Compound & Space group & Functional & Result & expt. \\
\hline
fluorite-type SrCl2 & Fm-3m & HSE06+D3 & D$_{calc}$ 3.108 g/cm^3; average nearest-neighbour interatomic distance 3.019 angstrom; length of lattice vector a 6.971 angstrom; average of the 3 shortest interatomic distances from the Cl site 3.019 angstrom & density 3.052 g/cm³ (cubic, 298 K), a = 6.977 Å (fluorite type) \\
Hg$_{4}$Mg$_{2}$STe$_{5}$ & P3m1 & r²SCAN & D$_{calc}$ 6.347 g/cm^3; average nearest-neighbour interatomic distance 2.739 angstrom; length of lattice vector a 4.554 angstrom; c lattice constant 22.16 angstrom; average of the 4 shortest interatomic distances from the Mg site 2.748 angstrom & - \\